Computed values

hafnium(IV) chloride (HfCl4) in C2/c, no. 15 by r²SCAN+SOC → valence-band spin splitting 0.00 meV, linear spin-splitting coefficient for holes 0.00 eV Å, conduction band spin-splitting energy 0.00 meV, k-linear conduction-band spin-splitting coefficient 0.00 eV Å